{"formula": "Mo replacing Si at a (101) twin boundary in NiSi (MnP-type)", "case": "0.99 solute atoms per nm²", "xc": "r²SCAN", "remark": "not checked against measurements; a lower structure may exist", "segregation energy at the most favorable site relative to the corresponding bulk NiSi site, negative if segregating [eV]": -1.24}